compound & space group & case & theory & remark & result \\
\hline
hexagonal gallium mononitride & - & F–H complex (Fᵢ–Hᵢ) & r2SCAN & F_i–H_i can rearrange into a lower defect; F_i can rearrange into a lower defect & complex binding energy for (Fᵢ-Hᵢ)⁺ from Fᵢ⁰ + Hᵢ⁺ (positive = bound) 0.81 eV; complex binding energy for (Fᵢ-Hᵢ)⁰ from Fᵢ⁻ + Hᵢ⁺ (positive = bound) 1.38 eV \\
germanium triphosphide(10-14) surface & R-3m, rhombohedral & terminated by 2 P over P & r2SCAN & - & vacuum work function 5.04 eV \\
AgCu₄Tb(110) surface & F-43m, cubic & terminated by 2 Cu over TbCu₂Ag and, on the other side, terminated by TbCu₂Ag over 2 Cu & r2SCAN & - & mean specific surface energy 1.63 J m-2; mean surface stress (fxx + fyy)/2 (tension positive) 1.0 N/m \\
L10 iron palladium & - & dilute Ge solute & r2SCAN & it replaces Fe; with a chemical potential of -0.02 eV for the replaced atom & solution enthalpy referenced to the pure solute element -0.60 eV \\
GaIn₃O₆(110) surface & Ia-3, cubic & terminated by InO₂ over O and, on the other side, terminated by InO₂ over Ga₂O₂ & r2SCAN & - & mean specific surface energy 1.26 J m-2; occupied surface-state energy relative to the VBM 0.38 eV; mean surface stress (fxx + fyy)/2 (tension positive) 2.0 N/m \\
SSeSi & Cmmm, orthorhombic & P-on-Si substitution, at the chemical potential limit most favorable to the defect & r2SCAN+rVV10 with HSE06 band edges & - & formation energy with the Fermi level at midgap 1.00 eV \\
α-Al2O3 & R-3c & Ge on Al's site next to Ge on Al's site & r2SCAN & - & lowest total energy found for defects 3.85 Å apart minus that of the nearest pair in the +2 charge state -0.07 eV \\
Al₅Ba₄(10-10) surface & P6₃/mmc, hexagonal & terminated by Al over half a plane of Ba and Ba₂Al₂ & r2SCAN & - & surface formation energy 0.53 J m-2 \\
InNaS₂(10-14) surface & R-3m, rhombohedral & terminated by S over NaIn & r2SCAN & - & average surface stress (fxx + fyy)/2 (positive in tension) 1.0 N/m \\
CaSrTe₂(10-17) surface & R-3m, rhombohedral & terminated by half a plane of Ca over Te, from the bulk band edges & r2SCAN+rVV10 & - & EA 2.57 eV \\
wurtzite ZnO & P63mc & N on O's site & HSE06 & - & magnetic moment (q = 0) 1 Bohr magnetons; magnetic moment (q = -1) 0 Bohr magnetons \\
CaO₅Sr₄ & I4/m, tetragonal & Sr-on-Ca antisite, at the chemical potential limit most favorable to the defect & r2SCAN with HSE06 band edges & Its formation energy is below zero at every Fermi level, so either the crystal takes up this defect in bulk, or a competing phase that would limit it isn't listed & defect formation energy of the 0 charge state for EF at the valence band edge -0.14 eV \\